a-InGaZnO4 model prepared by cooling at 3 K/ps, In atom (bonded to 6 O; to 5 O without the defect; 3.68 Å from the defect) at an O vacancy (charge +2; the missing O was bonded to 3 Ga; nearest metals Ga at 1.6 Å, Ga at 2.1 Å, Ga at 2.7 Å, Ga at 2.7 Å and In at 3.2 Å) by LAK on r2SCAN geometries (remark: such values missed their lab check, which had only other elements; a learned potential made the glass; includes a lasting rearrangement of the glass) => ¹¹⁵In nuclear quadrupole coupling constant (C_Q) -190 MHz
amorphous In-Zn-O with In:Zn = 2:1, In atom (bonded to 5 O; to 6 O without the defect; 3.78 Å from the defect) at an O vacancy holding one H (charge +1; as H on metal; the missing O was bonded to 3 In and 1 Zn; nearest metals In at 2.1 Å, Zn at 2.4 Å, In at 2.6 Å, In at 2.7 Å and In at 3.0 Å) by LAK on r2SCAN geometries (remark: such values missed their lab check, which had only other elements; a learned potential made the glass; includes a lasting rearrangement of the glass) => ¹¹⁵In nuclear quadrupole coupling constant (C_Q) 265 MHz